Crystal; Symmetry; Functional; Remark; ΔH_mix relative to PbS (Fm-3m) and CdS (Fm-3m) [meV/atom]
CdPb3S4; Pm-3m; DFT (PBEsol); doubtful: the cell and its end members may not have kept one structure; 51.44